Computed values

Within DD-RSH-CAM, Ba on Zn's site in MgZn3Se4 (P-43m) (an ordered alloy) is found to have a Ba–Se nearest-neighbour bond length for charge +1 of 2.94 Å, a displacement of Ba from the lattice site in charge state +1 of 0.77 Å, a Ba–Se nearest-neighbour bond length for charge 0 of 2.99 Å and a displacement of Ba from the lattice site in charge state 0 of 0.10 Å.